DFT results

Crystal; Symmetry; System; experiment; Theory; Remark; Formation energy [eV/atom]
Pt6SeS5Te6; P31m; -; -; DFT (r2SCAN); doubtful: it includes the strain energy of another functional's geometry; -0.36
Au2AgSn; P-6m2, no. 187; -; -; DFT-PBE; doubtful: it includes the strain energy of another functional's geometry; 0.01
SnSSe; Imma; -; -; DFT-PBEsol; -; -0.40
ordered Mg3As0.5P1.5; R-3m, no. 166; -; -; DFT-PBEsol; -; -0.46
Li3PSe2S2; Fmm2, no. 42; -; -; PET-OMat-S+D3(BJ) (machine-learned potential); -; -0.90
ordered Hf0.5Ti0.5NBr0.5Cl0.5; Pm, no. 6; -; -; optB88-vdW; -; -1.95
rhombohedral aluminum carbide; -; -; formation enthalpy = -51.6 kcal/mol (298 K); PET-OMAD-S+D3(BJ) (machine-learned potential); -; -0.09
Hg2AsI; R3m, no. 160; -; -; r²SCAN+D4; -; -0.17
ordered Sb2Se0.5Te2.5; C2/m, no. 12; -; -; PBE+D3(BJ); -; -0.15
ordered BiNbTe1.5Se2.5; Pm, no. 6; -; -; PBE+D3(BJ); -; -0.37
ordered LiAl0.5Ga0.5Te2; I-4, no. 82; -; -; DFT (LDA); doubtful: it includes the strain energy of another functional's geometry; -0.64
Ga3Al3As5Sb; P3m1, no. 156; -; -; RPBE+D3; doubtful: it includes the strain energy of another functional's geometry; -0.35
ordered InGa0.5Al0.5Se3; R3, no. 146; -; -; PET-OMAD-S (machine-learned potential); -; -0.52
TaPbPCl; P3m1, no. 156; free-standing 2D crystal, 1-layer; -; SevenNet-l3i5 (machine-learned potential); doubtful: it includes the strain energy of another functional's geometry; -0.61
Si2CGe; Pmn21, no. 31; -; -; MACE-MPA-0 (machine-learned potential); -; 0.29
PbBrI; P3m1, no. 156; free-standing 2D crystal, 1-layer; -; rev-vdW-DF2; -; -0.97
corundum-type indium oxide; -; -; formation enthalpy = -925.92 kJ/mol, or -1.9193 eV/atom (α, 298 K); PBEsol+D3(BJ); -; -1.79
PtPdNi2Ge4; Pm, no. 6; -; -; DFT (r2SCAN); -; -0.35
Pt6SiGe3; C2/m; -; -; DFT-PBE; -; -0.46
NiIr3; Pm-3m; -; -; DFT (r2SCAN); doubtful; 0.07
In2CS; R3m, no. 160; -; -; PET-OMat-S (machine-learned potential); -; 0.25
Fe2Co3Cu3; P4mm, no. 99; -; -; DFT (LDA); doubtful: it includes the strain energy of another functional's geometry; 0.11
Au2AgSn3; P-6m2, no. 187; -; -; LAK; doubtful: it includes the strain energy of another functional's geometry; 0.10
In2PO5; P-1; -; -; DFT-PBE; doubtful: it includes the strain energy of another functional's geometry; -1.79
SnPb3O4; I4mm, no. 107; -; -; rVV10; -; -1.30
CoAuAl3; P3m1, no. 156; -; -; DFT (LDA); -; -0.54
hafnium silicate (HfSiO4); P21, no. 4; -; HfSiO4 (hafnon (zircon structure), I41/amd): formation enthalpy = -2050.6 kJ/mol (298 K, drop solution calorimetry); DFT (r2SCAN); doubtful: it includes the strain energy of another functional's geometry; -3.19
Fe3Ni4; R3m, no. 160; -; -; DFT-PBE; -; 0.01
ordered W0.5Mo0.5Se0.5Te1.5; Pm, no. 6; free-standing 2D crystal, 1-layer; -; DFT (LDA); doubtful: it includes the strain energy of another functional's geometry; -0.25
marcasite-type iron diselenide; -; -; formation enthalpy = -108.7 kJ/mol (298 K); PET-OMat-S (machine-learned potential); -; -0.36
RuCuAl4; P4/mmm, no. 123; -; -; MACE-MPA-0 (machine-learned potential); -; -0.33
SnPbAl4O8; Pm, no. 6; -; -; DFT-PBEsol; -; -2.50